Computed values

formula  space group  system  functional  remark  result
strontium lutetium bismuth oxide (Sr2LuBiO6)  C2/m  -  DFT-HSE06  -  calculated direct gap E_g,dir 3.703 eV
HgSSeZn  P3m1  under biaxial strain of -4.5% in the (10-10) plane  vdW-DF-C09  without LO-TO splitting  ω_max(Γ) 330 cm⁻¹